Calculated properties

Formula & Symmetry & Method & Result & lab value \\
\hline
BeCl2 & P-3m1 & vdW-DF3-opt2 & ΔHf -1.39 eV/atom & BeCl2 (α): formation enthalpy -490 kJ/mol, or -1.69 eV/atom (single crystal, 298 K) \\
Ni2(PO4)Cl & I41/amd & r²SCAN+U & volumetric mass density 4.12 g/cm3 & - \\
Fe1 Mn1 S2 & Pmc21 & DFT (r2SCAN) & computed minimum direct band gap 0.45 eV & - \\
Cr1 O2 Sr1 & Amm2 & DFT (r2SCAN) & ΔHf -2.50 eV/atom & - \\